DFT results

## β-silicon nitride, point defect Tc_Si, total magnetic moment 2 μB for q = -5 and 1 μB for q = -6
HISS results
remark: an unsure charge correction
mass-weighted atomic displacement between the relaxed -5 and -6 charge states: 1.32 amu^½ Å
largest atomic displacement between the -5 and -6 charge states: 0.09 Å

## an Al vacancy near the interface of pseudomorphic Al0.25Ga0.75N on GaN(0001), 3.5 Å into the Al0.25Ga0.75N from interface 2, the N face, (000-1), of GaN against Al0.25Ga0.75N, at a site bonded to 4 N
HSE06 results
remark: one site in one model; the defect moves or rebonds away from this site; this method missed its lab check; includes rebonding
ΔQ between the relaxed geometries of charge states +3 and 0: 11.5 amu^½ Å

## anatase titania, point defect Sn_Ti, total magnetic moment 1 μB for q = +1 and 0 μB for q = 0
DD-r2SCAN results
mass-weighted atomic displacement between the relaxed +1 and 0 charge states: 2.39 amu^½ Å
largest atomic displacement between the +1 and 0 charge states: 0.18 Å

## magnesia (MgO), point defect Sn_Mg, total magnetic moment 1 μB for q = +1 and 0 μB for q = 0
HSE06 results
remark: one charge is never the lowest (negative U)
mass-weighted atomic displacement between the relaxed +1 and 0 charge states: 1.24 amu^½ Å
largest atomic displacement between the +1 and 0 charge states: 0.11 Å

## interstitial F near the interface of amorphous SiO2 on amorphous InGaZnO4, 1.7 Å into the amorphous InGaZnO4 from interface 2, bonded to 1 Ga + 1 Zn at charge +1, bonded to 1 In + 1 Zn at charge -1
HSE06 results
remark: one site in one model; the glass itself may hold the carrier; includes a wider rearrangement of the stack; involves a charge at which the stack's own anions bond to each other; the defect moves or rebonds away from this site; its depth differs with its charge; this method missed its lab check; includes rebonding
ΔQ between the relaxed geometries of charge states +1 and -1: 19.5 amu^½ Å

## wurtzite ZnO (P63mc), Tc on Zn's site, net spin 2 μB at charge +3 and 1 μB at charge +2
DD-r2SCAN results
remark: the spin is unsure
mass-weighted atomic displacement between the relaxed +3 and +2 charge states: 2.07 amu^½ Å
largest atomic displacement between the +3 and +2 charge states: 0.09 Å

## monoclinic zirconium dioxide (P2₁/c, #14), point defect Mn_Zr, total magnetic moment 3 μB for q = 0 and 4 μB for q = -1
HISS results
mass-weighted atomic displacement between the relaxed 0 and -1 charge states: 2.40 amu^½ Å
largest atomic displacement between the 0 and -1 charge states: 0.27 Å

## silicon (Si), Bi_Si–Se_Si pair, total magnetic moment 0 μB for q = +1 and 1 μB for q = 0
HSE06 results
remark: it has rearranged away from the named sites
mass-weighted atomic displacement between the relaxed +1 and 0 charge states: 0.88 amu^½ Å
largest atomic displacement between the +1 and 0 charge states: 0.08 Å

## rhombohedral LAO (R3̄c, #167), point defect Cu_Al, total magnetic moment 2 μB for q = 0 and 1 μB for q = -1
DD-r2SCAN results
mass-weighted atomic displacement between the relaxed 0 and -1 charge states: 2.06 amu^½ Å
largest atomic displacement between the 0 and -1 charge states: 0.11 Å

## alpha-calcium fluoride, point defect Y_Ca, μ_tot(q = 0) = 1 μB, μ_tot(q = -1) = 0 μB, q = 0 in a metastable atomic configuration
DD-r2SCAN results
remark: one charge is never the lowest (negative U)
mass-weighted atomic displacement between the relaxed 0 and -1 charge states: 2.73 amu^½ Å
largest atomic displacement between the 0 and -1 charge states: 0.37 Å

## cubic scandia, point defect N_O, total magnetic moment 1 μB for q = 0 and 0 μB for q = -1
HISS results
mass-weighted atomic displacement between the relaxed 0 and -1 charge states: 1.69 amu^½ Å
largest atomic displacement between the 0 and -1 charge states: 0.12 Å

## monoclinic HfO2 (P21/c), W on Hf's site next to a vacancy of O, on the O site with 3 Hf neighbours at a mean 2.08 Å, net spin 3 μB at charge -1 and 2 μB at charge -2
DD-r2SCAN results
remark: the spin is unsure
mass-weighted atomic displacement between the relaxed -1 and -2 charge states: 2.99 amu^½ Å
largest atomic displacement between the -1 and -2 charge states: 0.17 Å